Calculated properties

gas-phase reaction between MoO2Cl2 and GeH2 yielding the insertion product MoO2(GeH2Cl)Cl / ωB97M-V//ωB97X-D3(BJ) (remark: this method missed its lab check on activation energies) / relative enthalpy ΔH of the singlet TS in step 2 of 2 at 298 K (separated reactants as zero) -127.0 kJ/mol